Simulation summary

crystal	space group	case	method	remark	initial-state contribution to the Ga 2p core-level shift relative to the perfect crystal [eV]
zinc-blende GaAs	F-43m	Ga on As's site next to a vacancy of As, charge -1, atom: Ga with 3 As at 2.39 to 2.40 Å, 2.9 Å from the defect	r²SCAN ΔSCF	such values missed their lab check, which had only other elements; one k-point can split like atoms by about 0.3 eV	0.42